First-principles data

According to r2SCAN, the recoil ejection of MoF from the surface of initially bare Mo(100), then modified (added F: 7.6 per nm²) (kick along the outward normal to the group MoF as a whole with ligands that it shared with its neighbours, which has 9 Mo-Mo, 1 Mo-F and 1 F-Mo bonds to the surface and whose Mo lies 1.52 Å below the highest atom, 0.79 nm² cell at 0 K) has an average Mo-Mo bond length to the surface before the kick of 2.91 angstrom, a molybdenum–fluorine bond length to the surface before the kick of 2.18 angstrom, a fluorine–molybdenum bond length to the surface before the kick of 2.10 angstrom, a Mo-F bond length within the group before the kick of 2.10 angstrom, a Σq_Bader of the group before the kick of -0.08 e and a q(Mo) of the kicked atom (Bader partitioning, before recoil) of 0.56 e.